CdZn₅SeTe₅ (P3m1) was studied in DFT (r2SCAN), where its lattice parameter along the a axis equals 4.316 angstrom and its cell length c equals 21.30 angstrom. Cu₅NiSb₂ (I4/mmm) was studied in MACE-MPA-0 (machine-learned potential), where its formation energy per atom equals 0.06 eV per atom. The (100) face of CaCo₂P₂ (P4/nmm) (3.8 Å film) was studied in BEEF-vdW, where its density of electronic states g(E) within roughly 0.2 eV on either side of the Fermi level equals 0.768 states/eV per atom, its DOS spin polarization near EF equals -38.50 % and its max. atomic spin moment ms equals 1.038 μ_B. Ta₁₅MoSi₈ (Imm2) was studied in hybrid DFT (HSE06), where its density of electronic states g(E) within roughly 0.4 eV on either side of the Fermi level equals 0.446 states/eV per atom.